Calculated properties

BaBr2F8 in I-4, neutral vacant Br site, 44-atom host supercell | DFT (r2SCAN) | mean outward displacement of first-shell atoms from the defect site: -0.145 angstrom | max. displacement of host atoms: 1.372 angstrom
Zr4TiNbN6 in P3m1, neutral Zr-on-Nb antisite, 48-atom cell | DFT (r2SCAN) | mean outward displacement of first-shell atoms from the defect site: 0.014 angstrom | max. displacement of host atoms: 0.115 angstrom
Ga7InP6Sb2 in Pm, neutral antisite P on the Sb sublattice (next to 4 Ga), 32-atom host supercell | DFT (r2SCAN) | mean outward displacement of first-shell atoms from the defect site: -0.181 angstrom | max. displacement of host atoms: 0.195 angstrom
GaZnScO4 in R3m, neutral vacant Zn site, 28-atom host supercell | DFT (r2SCAN) | mean outward displacement of first-shell atoms from the defect site: 0.175 angstrom | max. displacement of host atoms: 0.210 angstrom
TaKO3 in C2/c, neutral vacant Ta site (6-fold site), 40-atom host supercell | DFT (r2SCAN) | mean outward displacement of first-shell atoms from the defect site: 0.372 angstrom | max. displacement of host atoms: 0.783 angstrom
InOsBa2O6 in Fm-3m, neutral antisite Ba on the In sublattice, 40-atom host supercell | DFT (r2SCAN) (remark: not the ground state) | mean outward displacement of first-shell atoms from the defect site: 0.170 angstrom | max. displacement of host atoms: 0.503 angstrom
AlZnPt2Co2Hf2 in P-4m2, neutral antisite Hf on the Pt sublattice, 32-atom host supercell | DFT (PBEsol) | mean outward displacement of first-shell atoms from the defect site: 0.029 angstrom | max. displacement of host atoms: 0.306 angstrom
Bi4GaCa2 in I4/mmm, neutral vacant Ga site, 28-atom host supercell | DFT (r2SCAN) | mean outward displacement of first-shell atoms from the defect site: -0.025 angstrom | max. displacement of host atoms: 0.037 angstrom
Ga2In4PAs5 in Pmm2, neutral vacant As site (site 4 of 5), 24-atom host supercell | DFT (r2SCAN) | mean outward displacement of first-shell atoms from the defect site: -0.187 angstrom | max. displacement of host atoms: 0.984 angstrom
PtKRbTe2 in Imm2, neutral vacant Pt site, 40-atom host supercell | DFT (r2SCAN) | mean outward displacement of first-shell atoms from the defect site: 0.155 angstrom | max. displacement of host atoms: 0.166 angstrom
AuLaSrSTe2 in Cmcm, neutral antisite La on the Au sublattice, 36-atom host supercell | DFT (r2SCAN) | mean outward displacement of first-shell atoms from the defect site: 0.190 angstrom | max. displacement of host atoms: 0.706 angstrom
Sn5Ge9 in Cm, neutral antisite Ge on the Sn sublattice (site 5 of 5), 42-atom host supercell | DFT (r2SCAN) | mean outward displacement of first-shell atoms from the defect site: -0.134 angstrom | max. displacement of host atoms: 0.159 angstrom
RuRh2NiAl4 in P4mm, neutral Al vacancy (next to 6 Al, 4 Rh and 4 Ru), 32-atom cell | DFT (r2SCAN) | mean outward displacement of first-shell atoms from the defect site: -0.021 angstrom | max. displacement of host atoms: 0.072 angstrom
CrPd2Au in P4/mmm, neutral Cr vacancy, 32-atom cell | DFT (r2SCAN) | mean outward displacement of first-shell atoms from the defect site: -0.013 angstrom | max. displacement of host atoms: 0.042 angstrom
BaGa3Si in I4mm, neutral Ga-on-Si antisite, 45-atom cell | DFT (r2SCAN) | mean outward displacement of first-shell atoms from the defect site: 0.021 angstrom | max. displacement of host atoms: 0.034 angstrom
TiLi2N2 in P-3m1, neutral vacant Ti site, 45-atom host supercell | DFT (r2SCAN) | mean outward displacement of first-shell atoms from the defect site: 0.129 angstrom | max. displacement of host atoms: 0.150 angstrom